Computed values

[HSE06, as a correction to r2SCAN+rVV10] diaspore (aluminum oxyhydroxide) in Pnma, orthorhombic, (100) surface plane: IP (HSE06) = 7.72 eV, HSE06 electron affinity of the most stable surface = -0.02 eV